First-principles data

amorphous InGaZnO₄ quenched at 270 K/ps, Ga atom (bonded to 4 O; 3.47 Å from the defect) at an O vacancy holding one H (charge +1; as H on metal; the missing O was bonded to 1 In, 1 Ga and 2 Zn; nearest metals Ga at 1.9 Å, Zn at 2.0 Å, In at 2.1 Å, Zn at 2.6 Å and Ga at 3.5 Å) / r2SCAN meta-GGA (remark: not checked against measurements; a learned potential made the glass; without the cell's charged background, about 0.2 eV higher per unit of positive charge; with the core hole its sign may differ) / Ga 1s BE shift (initial state only) vs. mean Ga BE of the defect-free film 0.01 eV / ΔE_B(Ga 1s, initial state) with respect to the same site in the defect-free cell 0.14 eV